First-principles data

At the DFT (r2SCAN) level, Sc2ZrNbN4 in P2/m shows an interband ε2 (0.5 eV) of 13, an interband ε2 (0.75 eV) of 18, an interband ε2 (1 eV) of 12, an interband ε2 (1.25 eV) of 11, an interband ε2 (1.5 eV) of 16 and an interband ε2 (2 eV) of 4.5.
At the DFT (r2SCAN) level, Co8RhS8 in Fm-3m shows an interband ε2 (3 eV) of 10 and an interband ε2 (5 eV) of 1.8.
According to DFT (r2SCAN), Mg6AlBi in Amm2 has an interband ε2 (0.5 eV) of 127, an interband ε2 (0.75 eV) of 105, an interband ε2 (1 eV) of 74, an interband ε2 (1.25 eV) of 57, an interband ε2 (1.5 eV) of 39 and an interband ε2 (2 eV) of 22.
At the DFT (r2SCAN) level, Mg₃Ni₄Sn₂ in P3̄m1 shows an interband ε2 (0.5 eV) of 57, an interband ε2 (0.75 eV) of 20, an interband ε2 (1 eV) of 11, an interband ε2 (1.25 eV) of 12, an interband ε2 (1.5 eV) of 12 and an interband ε2 (2 eV) of 15.
At the DFT (r2SCAN) level, YAcCo₄B₄ in P4/mmm shows an interband ε2 (3 eV) of 9.5 and an interband ε2 (5 eV) of 7.1.
At the DFT (r2SCAN) level, AcZn₂AlSi in Imm2 shows an interband ε2 (3 eV) of 20 and an interband ε2 (5 eV) of 6.3.
According to DFT (r2SCAN), Ti₆Au₂ON in Fm3̄m has an interband ε2 (0.5 eV) of 43, an interband ε2 (0.75 eV) of 38, an interband ε2 (1 eV) of 32, an interband ε2 (1.25 eV) of 28, an interband ε2 (1.5 eV) of 27 and an interband ε2 (2 eV) of 22.
According to DFT (r2SCAN), CuAsTe in Pnma has an interband ε2 (3 eV) of 13 and an interband ε2 (5 eV) of 8.9.
According to DFT (r2SCAN), TiGa2Al in I4/mmm has an interband ε2 (0.5 eV) of 18, an interband ε2 (0.75 eV) of 19, an interband ε2 (1 eV) of 13, an interband ε2 (1.25 eV) of 15, an interband ε2 (1.5 eV) of 20 and an interband ε2 (2 eV) of 23.
According to DFT (r2SCAN), CoRh₄CuGa₂ in P4/mmm has an interband ε2 (3 eV) of 15 and an interband ε2 (5 eV) of 5.9.
According to r2SCAN+rVV10, PaHBr₂ in R3m has an interband ε2 (3 eV) of 0.59 and an interband ε2 (5 eV) of 1.7.
According to DFT (r2SCAN), YSc₃Al₈ in P3m1 has an interband ε2 (3 eV) of 19 and an interband ε2 (5 eV) of 8.8.